Formula  Space group  Case  Method  Remark  Result
Mg14CrGa  P-6m2  neutral Cr-on-Mg antisite (next to 1 Cr, 1 Ga and 10 Mg), 32-atom cell  DFT-r2SCAN  -  average DOS within approximately ±0.4 eV of the Fermi level 0.359 states/eV per atom; electron spin polarization in an energy window around E_F -6.28 %; net μ_spin per cell 12.59 μB; maximum site-projected spin moment 4.219 μB
Sc4IrNi2Zn  R-3m  neutral Zn vacancy (V(Zn)), 32-atom cell  DFT-PBEsol  -  average DOS within approximately ±0.4 eV of the Fermi level 0.663 states/eV per atom
NbCo7  Fm-3m  neutral Co antisite on the Nb site (Co(Nb)), 32-atom cell  DFT-r2SCAN  -  average DOS within approximately ±0.4 eV of the Fermi level 0.800 states/eV per atom; electron spin polarization in an energy window around E_F -55.79 %; net μ_spin per cell 44.8 μB; maximum site-projected spin moment 2.070 μB
Ni2PbPtO6  R3  neutral Li interstitial (Li(i)), 40-atom cell  DFT-HSE06  -  average DOS within approximately ±0.4 eV of the Fermi level 0.098 states/eV per atom; electron spin polarization in an energy window around E_F -16.70 %; net μ_spin per cell 0.197 μB; maximum site-projected spin moment 1.695 μB
ScRh2Ni  P4/mmm  -  SCAN+rVV10  -  average DOS within approximately ±0.4 eV of the Fermi level 0.977 states/eV per atom
Fe3Al4  C2/m  Sn-on-Al substitution (Sn(Al)) (10-fold site), 4.17% Sn  DFT-PBEsol  -  average DOS within approximately ±0.4 eV of the Fermi level 0.637 states/eV per atom; electron spin polarization in an energy window around E_F -34.78 %; net μ_spin per cell 28.93 μB; maximum site-projected spin moment 1.978 μB
Ba2Au3Zn4Sn  P-4m2  neutral C interstitial (C(i)), 30-atom cell  r2SCAN+SOC  -  average DOS within approximately ±0.4 eV of the Fermi level 0.403 states/eV per atom
Cr3CN  Cmcm  P-on-N substitution (P(N)), 1 in 6  optB86b-vdW  -  average DOS within approximately ±0.4 eV of the Fermi level 0.891 states/eV per atom
In3Ga3N4As2  Cm  neutral In antisite on the Ga site (In(Ga)) (next to 4 N), 36-atom cell  DFT-HSE06  -  average DOS within approximately ±0.4 eV of the Fermi level 0.052 states/eV per atom
Sr4Pd6Cu2SnSb7  Imm2  far pair  SOGGA  -  average DOS within approximately ±0.4 eV of the Fermi level 0.413 states/eV per atom
Nb5Ga2Sb  I4/mcm  neutral Sb vacancy (V(Sb)), 32-atom cell  DFT-HSE06  -  average DOS within approximately ±0.4 eV of the Fermi level 0.435 states/eV per atom
Cu2Te  C2/m  neutral Te vacancy (V(Te)), 24-atom cell  rVV10  -  average DOS within approximately ±0.4 eV of the Fermi level 0.327 states/eV per atom
Ti7As2S2  Imm2  -  DFT (LDA)  -  average DOS within approximately ±0.4 eV of the Fermi level 0.683 states/eV per atom
PtSSe  P-3m1  -  rev-vdW-DF2  -  average DOS within approximately ±0.4 eV of the Fermi level 0.232 states/eV per atom
U3Fe2Si7  P2/m  La-on-U substitution (La(U)) (next to 2 Fe and 12 Si), 1 in 6  DFT-r2SCAN  doubtful  average DOS within approximately ±0.4 eV of the Fermi level 0.685 states/eV per atom; electron spin polarization in an energy window around E_F 42.03 %; net μ_spin per cell 6.187 μB; maximum site-projected spin moment 2.111 μB
Ta3Nb3W4Mo4  Cmmm  -  optPBE-vdW  -  average DOS within approximately ±0.4 eV of the Fermi level 0.640 states/eV per atom
FeCo4Ga3  P4/mmm  -  MS-B86bl  -  average DOS within approximately ±0.4 eV of the Fermi level 0.382 states/eV per atom; maximum site-projected spin moment 2.930 μB
Sc5In2Al  I4/mmm  -  r2SCAN+SOC  -  average DOS within approximately ±0.4 eV of the Fermi level 1.082 states/eV per atom
β-Nb2C  -  Na-on-Nb substitution (Na(Nb)), 1 in 18  DFT-r2SCAN  -  average DOS within approximately ±0.4 eV of the Fermi level 0.488 states/eV per atom
Ca8Pt5Au  I-4  neutral Ca vacancy (site 1 of 2), 28-atom cell  r2SCAN+SOC  -  average DOS within approximately ±0.4 eV of the Fermi level 0.390 states/eV per atom
MgIrZn  Imma  -  HLE17  -  average DOS within approximately ±0.4 eV of the Fermi level 0.475 states/eV per atom
W2RhCo  I4/mmm  Cu-on-Co substitution (Cu(Co)), 1 in 8  optB86b-vdW  -  average DOS within approximately ±0.4 eV of the Fermi level 0.642 states/eV per atom
MnAl  Pm-3m  Nb substituting for Al, 1 in 16  DFT-r2SCAN  -  average DOS within approximately ±0.4 eV of the Fermi level 0.532 states/eV per atom; electron spin polarization in an energy window around E_F -30.08 %; maximum site-projected spin moment 3.402 μB
Fe5Sn  P-3m1  neutral Fe vacancy (V(Fe)) (next to 11 Fe and 3 Sn), 36-atom cell  GAM  -  average DOS within approximately ±0.4 eV of the Fermi level 0.663 states/eV per atom; electron spin polarization in an energy window around E_F -48.31 %; net μ_spin per cell 75.69 μB; maximum site-projected spin moment 2.961 μB